Simulation summary

amorphous 4:1:1 indium-gallium-zinc oxide, In atom (with a share of the trapped electrons; neighbours O at 2.18, 2.21, 2.21, 2.25 and 2.36 Å; nearest metal In at 2.89 Å; 3.93 Å from the defect) at interstitial H (charge -1; as a hydroxyl; nearest metals In at 2.6 Å, In at 2.7 Å, In at 2.8 Å, Zn at 3.2 Å and In at 3.2 Å)
functional: r2SCAN
remark: a learned potential made the glass; it may ionize in a larger cell; metals trap two of the electrons, and in HSE06 such forms are almost never as stable as charge +1
increase in s-electron count within the atomic sphere relative to the same atom without the defect: 0.09